r2SCAN on HSE06 geometries run on Ga1 N1, P-for-N substitution (P_N), charge +1, spin 1/2, about C1 symmetry, nucleus: Ga with 3 N at 1.90 to 1.92 Å and 1 P at 2.29 Å, 2.29 Å from the atom with the most spin finished: ⁶⁹Ga nuclear quadrupole coupling eQV_zz/h = 30.4 MHz, ∫(ρ↑ − ρ↓) dV over the atom's Voronoi cell = 0.033 electrons
DD-PBE0 on HSE06 geometries run on β-Ga₂O₃, N in an interstitial position (Nᵢ), charge +1, spin 1, about Cs symmetry, nucleus: Ga with 5 O at 1.91 to 2.09 Å and 1 N at 2.04 Å, 2.04 Å from the atom with the most spin, mean of 2 alike (remark: the sign means little, as η is near 1) finished: ⁶⁹Ga nuclear quadrupole coupling eQV_zz/h = 9.50 MHz
r2SCAN on HSE06 geometries run on InGaZnO4 in P2/m, Al on Ga's site next to interstitial F, Ga and Zn ordered in rows, charge 0, spin 1/2, about C1 symmetry, nucleus: Ga with 4 O at 1.83 to 1.87 Å, 1.83 Å from the atom with the most spin finished: ⁶⁹Ga nuclear quadrupole coupling eQV_zz/h = -15.2 MHz, ∫(ρ↑ − ρ↓) dV over the atom's Voronoi cell = -0.009 electrons